Q: What does r2SCAN+rVV10 give for an unsupported 6-cation-layer (111) slab cleaved from ferroelectric o-ZrO₂ (Pca21) (polar axis c, 1 OH⁻ on the positive face and 1 H⁺ on the negative face, with 1 Sr for Zr and 1 O vacancy per 46 Å² cell, dopants in the middle layers) (remark: not checked against measurements; the doped film is only metastable)?
A: The mean CN_eff(Sr) is 7.6, the average Sr bond length is 2.494 Å, the ⟨q_Bader⟩ of Sr is 1.60 e, the smallest separation between strontium and a vacant oxygen site is 4.13 Å and the average change in host bond vectors far from the dopant sites is 0.04 Å.